Computed values

Cs3Cr2Cl9 (space group R3m, No. 160) by r²SCAN+U (remark: the magnetic order is undecided) => largest site-resolved magnetic moment 2.70 μB, volume magnetization μ0M 0.00 T, energy gain of the FM state over the most stable alternative spin configuration 0.0 meV per magnetic atom
RbTaB2O6 (space group Pmn21, No. 31) by GGA-PBE => magnetization M 0.0 μB/atom
Au3O2(CO3) (space group C2/m) by HSE => calculated VBM–CBM gap 1.6 eV
Ti3Cr3SiP2 (space group P-62m, No. 189) by r²SCAN => bulk elastic modulus 155 GPa